| compound | case | theory | remark | result |
|---|---|---|---|---|
| amorphous SiO2 with 4.1 OH per nm² | reaction O-H* + Ru(acac)2(CO)2 → O-Ru(acac)(CO)2* + Hacac (Ru(acac)2(CO)2 = bis(acetylacetonato)dicarbonylruthenium) at a full inhibitor layer of bis(dimethylamino)dimethylsilane (bound by SiMe2(NMe2)2 + H* → SiC4H12N* + C2H7N; 2.1 per nm²), less one molecule per cell,, 1.45 nm² cell | r²SCAN+rVV10 | one patch of a glass that a learned potential made; the reference layer relaxed to a lower form; the slab has a lower form | d_short(H-O) of the reacting pairs at the TS 1.03 Å; longer of the two reacting H-O distances at the TS 1.45 Å; minimum reacting Ru-O separation at the transition state among 3 2.06 Å; r_TS(Ru–O), longest of 3 reacting contacts 2.96 Å |
| amorphous Si3N4 surface with 4.3 NH2 nm⁻² and 4.3 NH nm⁻² | reaction N-H* + HfCp(OMe)3 → N-Hf(C5H5)(OMe)2* + MeOH (HfCp(OMe)3 = (cyclopentadienyl)trimethoxohafnium) at a full inhibitor layer of acetic acid (bound by AcOH + NH2* → C2H3O2* + NH3; 4.3 per nm²), lateral cell area: 1.16 nm² | r²SCAN+rVV10 | one patch of a glass that a learned potential made; the slab has a lower form | d_TS(H–O), reacting atoms 1.05 Å; d_TS(Hf–N), reacting atoms 2.31 Å; d_TS(N–H), reacting atoms 1.54 Å; d_TS(Hf–O), reacting atoms 2.19 Å |